Calculated properties

compound  symmetry  method  incompressibility [GPa]
tetragonal Ga₂Ru₂YB  P4/mmm  r²SCAN  163
tetragonal Zn₂AuY₃  P4/mmm  r²SCAN  73
hexagonal Zn₃LaP₃  P6₃/m  r²SCAN  62
rhombohedral TaLiF₆  R-3  r²SCAN  13
monoclinic SnIn₃Pt₂Ca₂  Cm  r²SCAN  77
monoclinic PtNiSb₄  P2/m  r²SCAN  103
monoclinic Rh₂BaSi₂  P2₁/c  r²SCAN  111
orthorhombic AlLi₃Rb₂O₄  Ibam  r²SCAN  54
triclinic C₁₈H₂₀N₂O₁₄S₂  P-1  r2SCAN+rVV10  19
hexagonal InPtDy  P-62m  r²SCAN  112
tetragonal Pt₅Sc₄Y  P4/mmm  r²SCAN  144
SrLa2Pt9  R-3m  r²SCAN  163